Calculated properties

Within DFT-LDA, polar orthorhombic Hf0.5Zr0.5O2 (space group Pca2₁) ((011) film at -2% biaxial strain, one quasi-random Hf16Zr16O64 cell, single domain, axis 1 the long one and 3 along the polarization as counted from fluorite) (remark: not checked against measurements) is found to have a clamped-film piezoelectric coefficient d33,f along the film normal of -1.15 pm/V.
An O atom (bonded to 2 In and 2 Zn; 3.26 Å from the defect) at interstitial H (charge +1; as a hydroxyl; nearest metals Zn at 2.5 Å, In at 2.6 Å, Zn at 2.6 Å, In at 2.8 Å and In at 3.0 Å) in underdense amorphous InGaZnO4 of density 4.75 g/cm³ was studied in r2SCAN meta-GGA (remark: such values missed their lab check; a learned potential made the glass), where its ¹⁷O NMR quadrupolar coupling parameter C_Q equals -1.35 MHz and its η_Q equals 0.89.
Within r2SCAN + a wind-force scattering model, the jump of one solute Cr atom into a neighboring Nb vacancy in cubic Nb (niobium) (Im-3m) (2.86 Å jump with fractional vector 0.5, 0.5, 0.5) (remark: this method missed its lab check; its sign is often wrong in transition metals) is found to have a wind effective valence times resistivity, K, with the current parallel to the atomic jump (negative sign for a wind force along the electron flow) of 56 μΩ·cm.
Within r2SCAN+rVV10, atomic H/W(110), clean surface (coverage 0.88 per nm²) is found to have a shortest H-W bond length between adsorbate and surface of 1.92 Å.
Within PBEsol on r2SCAN geometries, the coherent twin boundary on (111) in cubic Pd (palladium) (Fm-3m) (under 2% tensile biaxial strain in the plane) (remark: not checked against measurements) is found to have a fault energy per unit area of 89.8 mJ/m².
Within B2GP-PLYP-D3(BJ)//ωB97X-D3(BJ), dissociative electron ionisation of an isolated SiH3Cl molecule giving neutral SiH3, Cl⁺ and 2 outgoing electrons (remark: not checked against measurements) is found to have an E_th (thermochemical, 0 K) of 17.46 eV.
Within r2SCAN meta-GGA, intact In–O bond near the amorphous Al2O3/amorphous InGaZn4O7 interface (2.0 Å into the amorphous InGaZn4O7 from interface 2, total charge 0, reaction: In-O + H2O → In-OH + H-O) (remark: one path at one site in one model; more than one step, with one saddle converged; not checked against measurements) is found to have an E_a,fwd of 0.65 eV and an activation energy of the reverse reaction of 0.49 eV.
Within PBE0-D3(BJ), gaseous ScCl3 is found to have a dipole moment of 0.01 D, a HOMO eigenvalue of -9.26 eV, a computed E_gap (HOMO-LUMO) of 6.06 eV, an E_ZPE of 9.4 kJ/mol, a standard molar entropy S°_m(298 K) of 330 J/(mol K) and a harmonic wavenumber of the strongest infrared band of 481 cm^-1.
the gas-phase dissociative ionization e⁻ + SiMe3(NH2) → SiMe3 + NH2⁺ + 2 e⁻ was studied in PBE0-D3(BJ)//ωB97X-D3(BJ) (remark: not checked against measurements), where its E_th (thermochemical, 0 K) equals 15.53 eV.
Within transition-state theory on optB88-vdW//r2SCAN+rVV10 (no better than guessing on published processes), the initial uptake of MoO2Cl2 after the inhibitor (dimethylamino)trimethylsilane (100 Pa; a layer with a one-molecule gap in each cell wherever it stays) on bare Cu(111) vs. a-HfO2 (6.7 OH/nm²) (precursor at 10 Pa) (remark: r2SCAN+rVV10 missed its lab check on sticking probabilities; first steps on ideal surfaces, not a film's selectivity; one patch of a glass that a learned potential made; the limits are for a further step that takes 1 s or no time; this approach missed its lab check on selectivity) is found to have a lower limit of the common logarithm of the Cu(111)-to-HfO2 uptake-rate ratio at 250 °C of -5.7 and an upper bound of log_10(r_Cu(111)/r_HfO2), r = uptake rate, at 250 °C of 0.0.
The reaction Sc* + F* + CH3OH(g) → Sc(OCH3)* + HF(g) at a top Sc atom (originally bonded to 5 F) on ScF3(100) surface at its five-coordinated site (1.62 nm² cell) was studied in ωB97M-V//r2SCAN+rVV10 (remark: not checked against measurements), where its energy change on ligand uptake equals 0.27 eV.
Within ωB97X-D3(BJ), the gas-phase reaction MoO2Br2 + cyclo[NHSiH2NHSiH2] → MoO(cyclo[NSiH2NHSiH2])(OH)Br2 (second reactant: a molecular model of a silazane ring of two Si; surface modeled: silicon nitride) is found to have a q_Hirshfeld(Mo) in the first reactant of 0.83 e.
an isolated pair of neutral He and Pb atoms (lowest electronic state found, the interaction energy over the bare nuclei's repulsion) was studied in scalar-relativistic r2SCAN (remark: not checked against measurements), where its ratio of the interatomic potential to the unscreened nuclear Coulomb repulsion at 0.35 Å equals 0.113, its ratio of the interatomic potential to the unscreened nuclear Coulomb repulsion at 0.4 Å equals 0.0918, its ratio of the interatomic potential to the unscreened nuclear Coulomb repulsion at 0.45 Å equals 0.0749 and its ratio of the interatomic potential to the unscreened nuclear Coulomb repulsion at 0.5 Å equals 0.0617.
Within HSE06 hybrid DFT, vanadium on W's site in free-standing monolayer 2H-WTe2 (remark: a hybrid suits the metal reservoir poorly; a lower bound, as the guest's own compounds aren't counted; not checked against measurements) is found to have a neutral defect formation energy (W-rich, V from bcc V) of -0.59 eV and a neutral defect formation energy (Te-rich, V from bcc V) of -0.98 eV.
Within HISS, an O vacancy with added 2 F near the interface of Al2O3 on GaN(0001) (0.8 Å into the amorphous Al2O3 from interface 1, the Ga face, (0001), of GaN against Al2O3) (remark: one site in one model; a lower structure may be missing; not checked against measurements) is found to have a binding energy (positive if bound) relative to 2 free F atoms (Fermi level at the VBM of GaN) of 5.84 eV and a binding energy (positive if bound) relative to 2 free F atoms (Fermi level at mid-gap of GaN) of 9.90 eV.
the dissociation of [Y(H2O)8]³⁺ into [Y(OH)(H2O)7]²⁺ and H⁺ in water was studied in ωB97M-V/SMD//B3LYP-D4 with no outer waters and a literature proton hydration energy (remark: this method missed its lab check; the method's mean absolute error on like measurements is 4.1 log units), where its acid dissociation constant (pKa) at 25 °C equals 6.8 and its standard Gibbs free energy of reaction at 25 °C equals 38.9 kJ/mol.
Within r2SCAN on rescaled PBEsol geometries, a free-standing 0.43 nm diameter [10-10] nanowire of Co (P63/mmc) (6 atoms per repeat) (remark: this method missed its lab check on elements' work functions) is found to have a work function Φ of 3.97 eV.
Within DD-RSH-CAM, Ni on In's site in zinc-blende InSb (F-43m) (remark: a further charge may be stable; this method missed its lab check) is found to have an upper limit of the stable charge-state range of 0.00 e and a lowest stable charge state q of -1 e.
Cu_C in cubic C (carbon) (Fd-3m) (charge -1, spin 1, about C2v symmetry, nucleus: Cu with 8 C at 1.76 to 2.49 Å, part of the defect and with the most spin) was studied in PBEsol on HSE06 geometries (remark: not checked against measurements), where its ⁶³Cu NQCC (eQV_zz/h) equals 103 MHz.
non-crystalline RhSi (melt-quenched, atoms at rest) was studied in LDA + Kubo-Greenwood on PBEsol geometries (remark: the same calculation in r2SCAN missed its lab check on glasses; the true value may be far higher, owing to localization; not fully relaxed; a learned potential made the glass), where its residual resistivity equals 309 μΩ·cm.
rock-salt TiC (Fm-3m) was studied in rev-vdW-DF2 (remark: not checked against measurements), where its formation energy from the elements equals -0.93 eV per atom. In the lab, TiC (Fm-3m) shows a formation enthalpy of -184.1 kJ/mol (298.15 K, oxygen bomb calorimetry).
Within PBE0-D3(BJ)//ωB97X-D3(BJ), the gas-phase dissociative electron attachment e⁻ + SnMe3(Me-amd) → SnMe2(Me-amd)⁻ (rearranged) + CH3 (Me-amd: N,N'-dimethylacetamidinato) (remark: not checked against measurements) is found to have an E_th (thermochemical, 0 K) of 1.02 eV.
the fourth intermediate in the aqueous oxidation of the Ga-As bond of GaCl2(H2O)-AsH2 (a cluster model of GaAs) by Br2 (3 further explicit waters, etchant at 1 mol/L, multistep oxidation; at this point: with the bond whole and a new group other than water on the metal after the oxidant has split) was studied in ωB97M-V/SMD//B3LYP-D4, where its Wiberg bond order (WBO) of the gallium–arsenic bond to the leaving group equals 0.58, its net atomic charge of the gallium centre from intrinsic atomic orbitals equals 0.73 e, its IAO partial charge of the leaving arsenic atom equals 0.77 e and its Ga-Br WBO (newly formed bond) equals 0.56.
Within r2SCAN-D4//ωB97X-D3(BJ), the gas-phase ion-pair formation e⁻ + Hf(OiPr)2 → Hf(OiPr)⁺ + OiPr⁻ + e⁻ (remark: not checked against measurements) is found to have an E_th (thermochemical, 0 K) of 9.19 eV.
Ru_Ga in wurtzite gallium nitride (P63mc) (net spin 3 μB at charge 0 and 4 μB at charge -1, in a metastable form at charge 0) was studied in DD-r2SCAN (remark: a lower electronic state was found; the spin is unsure; such values missed their lab check), where its vertical emission energy for recombination of a conduction band electron with the defect in charge state 0 equals 0.29 eV, its vertical excitation energy from the defect level to the CBM, initial charge state -1 equals 1.84 eV, its vertical emission energy for radiative capture of a hole by the defect in charge state -1 equals 1.85 eV and its vertical photoionization energy for hole emission from charge state 0 equals 3.40 eV.
Within RPBE ΔSCF on r2SCAN+rVV10 geometries, an O atom (in C4MoO4; bonded to C; O-C 1.17 Å) of reacted Mo(CO)6 (split into C4MoO4 (on Rh) and 2 × CO (on Rh)) on bare (111)-oriented rhodium surface (coverage 1.01 per nm²) (remark: its lab check passed, but had no case like this; other products may be lower) is found to have an O 1s BE (vs. E_F, one-point calibration to experiment) of 530.94 eV.
An ordered monolayer of the phosphonic acid C12H27O3P (R-PO(OH)2 → RPO3H* + ½ H2, R = dodecyl) on bare Cu(111) (4.55 molecules per nm², 1 per cell) was studied in BEEF-vdW on rev-vdW-DF2 geometries (remark: this kind of calculation missed its lab check; such changes were mostly too negative), where its change in work function after coating (Δφ) equals -0.87 eV.
The reaction Hf(OtBu)4 → C16H35HfO4* + H* (by C-H scission; Hf(OtBu)4 = tetrakis(tert-butoxo)hafnium) at a full inhibitor layer of trimethoxy(propyl)silane (bound by Si(nPr)(OMe)3 → SiC6H15O3* + ½ H2; 1.9 per nm²), less one molecule per cell, on Ru (0001), bare (1.57 nm² cell) was studied in r2SCAN+rVV10, where its length of the reacting C–H bond in the transition-state structure equals 1.56 Å, its length of the reacting H–Ru bond in the transition-state structure equals 1.70 Å and its length of the reacting C–Ru bond in the transition-state structure equals 2.30 Å.
An O atom (bonded to 2 In and 2 Zn; 3.34 Å from the defect) at an O vacancy (charge 0; the missing O was bonded to 2 In and 2 Zn; nearest metals In at 1.5 Å, Zn at 1.9 Å, In at 2.6 Å, Zn at 3.0 Å and Zn at 3.0 Å) in a-InZnO (In:Zn = 1:2) was studied in r2SCAN meta-GGA (remark: not checked against measurements; a learned potential made the glass; with the core hole its sign may differ), where its O 1s binding energy shift without final-state effects, relative to the O average in the defect-free film equals 0.53 eV and its O 1s binding energy shift without final-state effects, relative to the same atom in the absence of the defect equals 0.10 eV.
The reaction SiH2Cl* → SiHCl* + H* (decomposition of an adsorbed fragment; the group's H moves to a surface Si atom that is two bonds from its site, and its Si atom bonds to a surface Ge atom that is two bonds from its site) at the two atoms of one dimer (Si-SiH2Cl and Si-Cl) on otherwise clean Si0.5Ge0.5(001)(2×1) of an unrelaxed epilayer lattice-locked to silicon, −2.0% biaxial strain (2.36 nm² cell) was studied in transition-state theory on RPBE//r2SCAN+rVV10 (remark: r2SCAN+rVV10 missed its lab check on barriers; a state with two lone dangling bonds may have a lower, spin-polarized form; one random arrangement of the alloy; the saddle may be that of another motion), where its log k (base 10, s⁻¹), 400 °C equals 7.6, its log k (base 10, s⁻¹), 600 °C equals 8.7, its log k (base 10, s⁻¹), 800 °C equals 9.4 and its log k (base 10, s⁻¹), 1000 °C equals 9.9.
Within rev-vdW-DF2, an ordered monolayer of the thiol C12H10S (R-SH → RS* + H*, R = biphenyl-4-yl, H* on a surface anion) on clean anatase TiO2(101) surface (remark: not checked against measurements; a small difference, which magnifies errors; at one density or more, protons moved, so the layer isn't quite the equation's product) is found to have a reaction energy per additional molecule as coverage goes from 2.58 to 3.45 nm⁻² (negative if favourable) of -1.1 eV and a reaction energy per additional molecule as coverage goes from 3.45 to 5.17 nm⁻² (negative if favourable) of 0.0 eV.
Ta(CH3O)4(a) → Ta(CH3O)3(a) + CH3O(a) at the Si-terminated TaSi2(10-12) surface was studied in harmonic transition-state theory on RPBE//rev-vdW-DF2, where its log10(k_f/s⁻¹) at 200 °C equals -1.0, its log10(k_f/s⁻¹) at 300 °C equals 1.1 and its log10(k_f/s⁻¹) at 400 °C equals 2.6.